First-principles data

At the AM05 level, ordered Mg0.75Hg0.25Te (P-43m) (uniaxial [001] strain of +1.5%) (remark: without LO-TO splitting) shows an ω_max(Γ) of 277 cm^-1.